Calculated properties

## Pb4Cd2Se3Te3 (Cm, No. 8)
DFT (r2SCAN) results
remark: doubtful
average electron effective mass: 0.21 m0

## AgAlSiTe4 (I-4)
DFT (r2SCAN) results
average electron effective mass: 0.49 m0

## RaInO6I (P312, No. 149)
r²SCAN+D4 results
average electron effective mass: 0.46 m0

## Te4AsP3Cl4 (P3m1, No. 156)
r²SCAN+D3(BJ) results
remark: doubtful: it relaxed to a cell whose proportions differ from the given one's by over 8%
average electron effective mass: 0.23 m0